- La3ZnO (Imma), neutral O vacancy, 30-atom cell, from the pure elements: TM (remark: doubtful: it includes the strain energy of another functional's geometry) formation energy 6.76 eV
- Au6 Mg1 Zn5 (C2/m), neutral nitrogen interstitial (N$_{i}$), 24-atom cell, from the pure elements: SCAN+rVV10 (remark: doubtful: it includes the strain energy of another functional's geometry) formation energy 1.66 eV
- Ca9 O2 Sn3 (P$\bar{3}$m1), neutral tin vacancy (V$_{Sn}$) (site 2 of 2), 28-atom cell, from the pure elements: DFT-PBEsol formation energy 3.98 eV
- Ag4 Au1 In7 (Amm2), neutral silver vacancy (V$_{Ag}$), 24-atom cell, from the pure elements: DFT-HSE06 (remark: doubtful: it includes the strain energy of another functional's geometry) formation energy 0.42 eV
- La2AgSi (P21/m), neutral La-on-Ag antisite, 32-atom cell, from the pure elements: SevenNet-0 (machine-learned potential) formation energy 0.84 eV
- Ca2 Hf1 P3 Pt7 (I$\bar{4}$m2), neutral calcium self-interstitial (Ca$_{i}$), 26-atom cell, from the pure elements: DFT-r2SCAN formation energy 0.96 eV
- Co1 Ni2 Rb2 S4 (Fmmm), neutral nickel on the cobalt site (Ni$_{Co}$), 36-atom cell, from the pure elements: SevenNet-l3i5 (machine-learned potential) formation energy -0.31 eV
- L21 HfCo$_2$Al, neutral cobalt on the aluminum site (Co$_{Al}$), 32-atom cell, from the pure elements: DFT-r2SCAN formation energy 2.02 eV
- Hf3 S4 Se6 Ti2, neutral hafnium on the titanium site (Hf$_{Ti}$) (next to 4 S and 2 Se) in a sheet, 30-atom cell, from the pure elements: MACE-MPA-0 (machine-learned potential) formation energy -0.86 eV
- Mo1 Ni2 Si2 (P4/mbm), neutral silicon on the molybdenum site (Si$_{Mo}$), 30-atom cell, from the pure elements: MACE-MPA-0 (machine-learned potential) formation energy 1.38 eV
- C4 Hf1 Ta3 (Cmmm), neutral tantalum vacancy (V$_{Ta}$) (site 2 of 2), 32-atom cell, from the pure elements: DFT-HSE06 (remark: doubtful: it includes the strain energy of another functional's geometry) formation energy 5.59 eV
- ordered MoS$_{1.75}$Te$_{0.25}$ (Cm), neutral sulfur vacancy (V$_{S}$) (site 4 of 7), 24-atom cell, from the pure elements: optB88-vdW (remark: doubtful: it includes the strain energy of another functional's geometry) formation energy 3.04 eV
- HfZr4NbN6 (P3m1), neutral N vacancy (site 1 of 6), 36-atom cell, from the pure elements: DFT-HSE06 (remark: doubtful: it includes the strain energy of another functional's geometry) formation energy 3.33 eV
- Hg1 Te3 Zn2 (Pm), neutral zinc vacancy (V$_{Zn}$) (site 4 of 4), 24-atom cell, from the pure elements: r2SCAN+D3(BJ)-ATM+SOC formation energy 2.09 eV
- Hf2ZrNi4Si4 (C2/m), neutral Ni-on-Si antisite (9-fold site), 33-atom cell, from the pure elements: r2SCAN-L (remark: doubtful: it includes the strain energy of another functional's geometry) formation energy 1.53 eV
- In1 La2 Pd3 Sn4 (P$\bar{4}$m2), neutral tin vacancy (V$_{Sn}$) (site 3 of 3), 30-atom cell, from the pure elements: DFT-PBEsol formation energy 1.15 eV